{"formula": "Pd₂Fe₄Ba₃As₆", "sg": "I4/mmm", "case": "(105) slab", "xc": "r²SCAN", "surface energy per unit area [J/m^2]": 0.7}
{"formula": "Fe₄Nb₄TaGe₄", "sg": "I4/m", "case": "(121) slab", "xc": "r²SCAN", "surface energy per unit area [J/m^2]": 2.1}